At the DD-RSH-CAM level, the point defect Br_Te in BiGaTe in Cm, #8 (2a (0.25, 0, 0.68)) (remark: further charges may be stable) shows a transition level ε(+/−) measured from the VBM of 1.47 eV and a transition level ε(+/−) measured down from the CBM of 0.13 eV. According to r2SCAN meta-GGA, paired B-on-Nb and Nb-on-B antisites in Nb7B4C4 in Immm, #71 (charge: 0) has an energy cost of swapping two nearby atoms of 11.19 eV. According to HSE06 hybrid DFT, the point defect F_O in O1-NiO2 in P-3m1, #164 has a transition level ε(+/0) measured from the VBM of 1.08 eV, a donor ionization energy (+/0) of 1.40 eV, an acceptor ionization energy (0/−) of 1.30 eV and a transition level ε(0/−) measured down from the CBM of 1.18 eV. At the r2SCAN+rVV10 with HSE06 band edges level, the point defect Mn_W in W2MoSe2S4 in P-6m2, #187 shows an emission bandwidth at 300 K for hole capture by a center of charge -1 of 0.17 eV.